DFT results

Sc7Ti4N12 (P-1, No. 2) | r²SCAN | energy above competing phases 25 meV/atom | states at Fermi level 0.11 per eV per atom
La4Ir6O19 (I23, No. 197) | GGA-PBEsol (remark: the magnetic order is undecided) | largest atomic moment 0.18 μB | magnetisation 0.02 T | size of the spin polarisation at Fermi level 10 % | lead of parallel spins over the best other order 0.0 meV per magnetic atom
YTh3C2As2 (R-3m, No. 166) | GGA-PBEsol | shear modulus 68 GPa | Young's modulus 173 GPa
CaLu2O4 (Pnma, No. 62) | r²SCAN | magnetic moment 0.0 μB/atom
MgNiSc3N4 (Cmcm, No. 63) | r²SCAN | calculated band gap 0.0 eV
TlCu3In7Te12I (R3, No. 146) | r2SCAN+rVV10 | bulk modulus 27 GPa
(210)-oriented BeThO3 surface (Pm-3m, No. 221) | r²SCAN (remark: may be polar) | surface energy 1.7 J/m2
YCoC (P42/mmc, No. 131) | GGA-PBEsol | mean linear thermal expansion at 300 K in the full quasi-harmonic approximation by PBEsol 4.7 10⁻⁶/K | share of the positive part of the expansion at 300 K that modes with a negative Grüneisen parameter cancel, by PBEsol 21 % | lowest thermal expansion in any direction at 300 K by PBEsol -0.5 10⁻⁶/K | highest thermal expansion in any direction at 300 K by PBEsol 14.7 10⁻⁶/K
Sc5O4N (I4/m, No. 87) | r²SCAN | formation energy -3.0 eV/atom
BaWON2 (Pna21) | r2SCANh | volume 14 Å³/atom
Li8CrMn2Si6F6 (I4/mmm) | r²SCAN | volume 10 Å³/atom
MgGe2Br6 (Pa-3, No. 205) | HSE | calculated least direct gap 4.60 eV | density 3.43 g/cm³ | energy above competing phases 62 meV/atom
Na2TiTeSe2 (C2/m, No. 12) | r2SCAN+rVV10 | density 4.32 g/cm³ | energy above competing phases 16 meV/atom | cohesive energy 3.72 eV/atom
SnP (R-3m, No. 166) | r²SCAN | magnetic moment 0.0 μB/atom
MgInMoF6 (Imma, No. 74) | r2SCAN+U | largest atomic moment 1.75 μB | magnetisation 0.00 T | lead of parallel spins over the best other order -1 meV per magnetic atom
AlRe3O12 (R3, No. 146) | r2SCANh | static dielectric constant 4
Pb2AlTaO6 (Fm-3m, No. 225) | HSE | magnetic moment 0.0 μB/atom
MgNiO2 (R-3m, No. 166), temperature: 300, grain: 20 | r2SCAN+U (remark: without scattering by spins) | lattice thermal conductivity in its best direction at 300 K by the Boltzmann equation in r2SCAN+U 27.36 W/(m K) | mean lattice thermal conductivity with one isotope of each element at 300 K by the Boltzmann equation in r2SCAN+U 27.37 W/(m K) | lattice thermal conductivity along a at 300 K by the Boltzmann equation in r2SCAN+U 27.36 W/(m K) | lattice thermal conductivity along b at 300 K by the Boltzmann equation in r2SCAN+U 27.36 W/(m K) | lattice thermal conductivity along c at 300 K by the Boltzmann equation in r2SCAN+U 22.67 W/(m K)
Y2W3O12 (Pba2, No. 32) | r2SCAN0 | volume 17 Å³/atom
tetragonal BaTiO3 (P4mm, No. 99) | r2SCAN+rVV10 with independent particles and HSE06's gap | Abbe number 19.9 | spread of the onset of absorption between polarisations 0.41 eV | electronic permittivity by independent particles 5.07 | limiting solar efficiency of a film 500 nm thick 0.5 % | absorption coefficient at 589 nm 0.00 per μm [expt.: electronic permittivity 5.76 (approximate, square of visible refractive index 2.4)]
LiAlO2 (P-4m2, No. 115) | r²SCAN | formation energy -2.9 eV/atom [expt.: LiAlO2 (phase not stated): formation enthalpy -1189.6 kJ/mol (298 K)]
(001)-oriented MoTc2Si surface (P4/mmm, No. 123) | GGA-PBEsol | surface energy 2.2 J/m2
Sr3Ca2Ge2N6 (C2/m, No. 12) | r²SCAN | magnetic moment 0.0 μB/atom
ZrSeS (P3m1, No. 156) | r2SCAN+rVV10 | density 4.62 g/cm³ | energy above competing phases 0 meV/atom | cohesive energy 5.60 eV/atom
BaLu2O4 (Pnma, No. 62) | r²SCAN | density 8.82 g/cm³ | energy above competing phases -1 meV/atom | cohesive energy 6.73 eV/atom
BiMnHfO5 (Pbam, No. 55) | r2SCAN+U | density 8.25 g/cm³ | energy above competing phases 80 meV/atom
Nb2ON2F (C2/m) | r²SCAN | formation energy -1.9 eV/atom
CsCu3S2 (P-3m1), temperature: 300 | derived from AMSET without the carriers' screening of phonons (r2SCAN's bands fitted to HSE06's, with spin-orbit coupling), and from the phonons' Boltzmann equation (r2SCAN) | peak figure of merit with holes at 900 K for the lattice scaled from 300 K 0.83
half-Heusler HfIrBi (F-43m, No. 216) | r2SCAN+rVV10 | magnetic moment 0.0 μB/atom
cubic BAs, reaction: release_As | the RPA on a reaction (on r2SCAN's orbitals, with some energies from r2SCAN) (remark: from its rivals) | energy to give off solid As by the RPA 0.13 eV per As atom
(001)-oriented perovskite GdTiO3 surface | r²SCAN | surface energy 1.4 J/m2
CrRh3O6 (R-3, No. 148) | HSE | calculated least direct gap 3.01 eV